Computed values

[DFT-PBEsol] Al6N3P2As (Pm), Sn substituting for As, 1 in 4: density of states within about 0.4 eV of the Fermi level = 0.083 states/eV per atom
[DFT (r2SCAN)] HfZr2TiN2 (Amm2): density of states within about 0.4 eV of the Fermi level = 0.469 states/eV per atom
[optB88-vdW] Ta2PtTe3Se3 (Cm): density of states within about 0.4 eV of the Fermi level = 0.240 states/eV per atom
[DFT (r2SCAN)] Ag2LaSrGe2 (P-3m1), La_i^×, 24-atom cell: density of states within about 0.4 eV of the Fermi level = 0.221 states/eV per atom
[hybrid DFT (HSE06)] Ti5GeSi2 (Fmmm), N_i^×, 32-atom cell: density of states within about 0.4 eV of the Fermi level = 0.634 states/eV per atom
[SOGGA] Ni4RuCo5Rh2 (Cm): density of states within about 0.4 eV of the Fermi level = 1.295 states/eV per atom, spin polarisation near the Fermi level = -28.25 %, largest spin moment on one atom = 1.774 μB
[TM] FeSi-type AlPt, Ir_Pt, 1 in 16: density of states within about 0.4 eV of the Fermi level = 0.292 states/eV per atom
[DFT-PBEsol] InIrHf (P-62m), V_Hf^×, 27-atom cell: density of states within about 0.4 eV of the Fermi level = 0.566 states/eV per atom
[optB88-vdW] Ga3AlN3As (Cm), Si substituting for Ga (next to 4 N), 16.7% Si: density of states within about 0.4 eV of the Fermi level = 0.087 states/eV per atom
[DFT-PBEsol] TaN (P-62m), Ni_Ta (6-fold site), 1 in 18: density of states within about 0.4 eV of the Fermi level = 0.190 states/eV per atom, spin polarisation near the Fermi level = -1.99 %, net spin moment of the cell = 1.099 μB, largest spin moment on one atom = 0.743 μB
[MN15-L] Y6PdPtAg4 (I4/mmm): density of states within about 0.4 eV of the Fermi level = 0.859 states/eV per atom
[hybrid DFT (HSE06)] BiBa4Se2 (I41/amd), Bi_i^×, 28-atom cell: density of states within about 0.4 eV of the Fermi level = 0.409 states/eV per atom